Task: estimate the transition-state theory on PBEsol with r2SCAN+rVV10's prefactor result for a single Zn atom adsorbed at an A-type, square-microfaceted step of Re(0001) (remark: the same calculation in r2SCAN+rVV10 missed its lab check on barriers).
Answer: rate per path of descending the step by a hop (25 °C) 6.2e+07 s⁻¹, rate per path of descending the step by a hop (100 °C) 5.2e+08 s⁻¹, rate per path of descending the step by a hop (250 °C) 5.8e+09 s⁻¹ and rate per path of descending the step by a hop (400 °C) 2.2e+10 s⁻¹